Task: estimate the SevenNet-l3i5 (machine-learned potential) result for BaCoSiO6 (P312) (remark: not the ground state).
Answer: polycrystalline shear modulus in the Voigt-Reuss-Hill approximation 26.71 GPa, VRH Young's modulus 72.35 GPa, C11 141.9 GPa, C12 79.83 GPa, C13 56.06 GPa and C33 99.62 GPa

Q: What does HSE06 give for ZrNb₂Te₆ (P3̄1m, #162)?
A: The DOS near E_F (about ±0.2 eV) is 0.528 states/eV per atom.